| Compound | Space group | Method | Remark | ΔH_f [eV/atom] | observed |
|---|---|---|---|---|---|
| ScOs2Ge2 | I4/mmm | HSE06 | - | -0.32 | - |
| NiCu | No. 221 | LDA | doubtful: it includes the strain energy of another functional's geometry | 0.09 | - |
| C3H3ClN2O3 | No. 11 | r2SCAN+D3(BJ) | - | -0.14 | - |
| Pt4RhCu5 | C2/m | PBEsol | - | -0.08 | - |
| ZnTe | P6422 | r2SCAN | - | -0.41 | ZnTe (F-43m): formation enthalpy -28.5 kcal/mol (298 K) |
| Ge6HfSe8 | No. 148 | optB88-vdW | doubtful: it includes the strain energy of another functional's geometry | -0.43 | - |
| Ti2ZrRuN4 | No. 187 | r2SCAN-L | - | -0.98 | - |
| KAgCdS2 | P2/c | PET-OMAD-S (machine-learned potential) | - | -0.65 | - |